DFT results

| formula | system | theory | remark | theoretical electronic band gap of the surface slab before the recoil impulse [eV] |
|---|---|---|---|---|
| a-InGaZnO4 with OH (reconstructed) + 5.2 HCl nm⁻² | recoil ejection of H2O from the surface, outward-normal kick to the whole H2O, not covalently bound, O 1.08 Å below the topmost atom, 1.16 nm² surface cell at 0 K | r2SCAN | a learned potential made the glass; on a coarse k-mesh that may miss the band edges | 2.18 |